ClF₃ on clean Ni(111), coverage 1.20 per nm², reacted: split into Cl (on Ni) and 3 × F (on Ni), 3 Cl-F bonds opened by r2SCAN+rVV10 -> summed Bader charge over the original adsorbate atoms -2.54 e, work function change upon adsorption 0.55 eV, absolute value of the Hirshfeld magnetic moment on the adsorbate 0.31 Bohr magnetons